Compound	System	Method	Result
otherwise hydrogen-terminated 4H-SiC(0001) surface with steps one bilayer high	reaction SiH3CH3(g) → SiH2CH3* + H* (dissociative adsorption; SiH2CH3 goes to the C atom and H to the Si atom) at an atom of a step's edge and a top atom bonded to it (bare C and bare Si), A = 2.62 nm² per surface cell	r²SCAN+rVV10	TS distance between the Si and C atoms that become bonded 2.71 Å; TS distance between the H and Si atoms that become bonded 1.67 Å; d(Si–H) at the TS (bond cleaved) 1.67 Å; lower bound on ν$_{imag}$ at the transition state 131 cm^-1
Si(110), with one H on each top Si atom	etch step (*Si)(*SiH)2SiH + CF2(g) → (*SiH)2SiH-CF2-*Si (CF2 inserting into the Si-Si back bond), 1.25 nm² cell	r²SCAN+rVV10	Si-C distance at the transition state (a bond that the reaction forms, shorter of two) 2.10 Å; Si-C distance at the transition state (a bond that the reaction forms, longer of two) 2.51 Å; scissile Si–Si bond length in the transition-state geometry 2.51 Å